Simulation summary

Crystal, Case, Functional, Remark, "Vacuum-level shift ΔE_vac from the unmodified surface, with the slab-interior potential as reference [eV]"
"a rearranged form of bare β-Si3N4(0001), after adsorbing 2.7 H per nm²", 1.50 nm² cell, r2SCAN+rVV10, -, -0.66
"diamond(100)-(2×1), with one H on each dimer atom, after replacing 7.9 H per nm² by F", 1.01 nm² cell, r2SCAN+rVV10, this method missed its lab check on level shifts, 2.34
bare SrO-terminated tetragonal SrTiO3(001) after adsorption of 5.0 HBr per nm², 1.21 nm² cell, r2SCAN+rVV10, "a rebuilt layer, which a real surface needn't reach", 2.89
"Cl-adsorbed AlN(10-10) (θ = 13.0 Cl/nm², initially adsorbate-free surface)", 0.93 nm² cell, RPBE//r2SCAN+rVV10, "a rebuilt layer, which a real surface needn't reach", 2.43
"F-modified monoclinic HfO2(001) carrying 7.6 bridging F per nm², after each of 2.8 O per nm² was replaced by 2 F", 1.05 nm² cell, rev-vdW-DF2//r2SCAN+rVV10, "a rebuilt layer, which a real surface needn't reach; the starting surface has a lower form", 0.87
initially bare 4H-SiC(11-20) after adsorption of 1.9 H per nm², 1.07 nm² cell, HSE06//r2SCAN+rVV10, r2SCAN+rVV10 missed its lab check on level shifts, -0.16
"H-adsorbed GaAs(110) (θ = 8.9 H/nm², initially adsorbate-free surface)", 1.35 nm² cell, HSE06//r2SCAN+rVV10, r2SCAN+rVV10 missed its lab check on level shifts, -0.18
rutile SnO2 with 1.6 substitutions per nm² (2 F for one O) on its originally clean (110) facet, 1.29 nm² cell, RPBE//r2SCAN+rVV10, sensitive to the slab's thickness, 0.61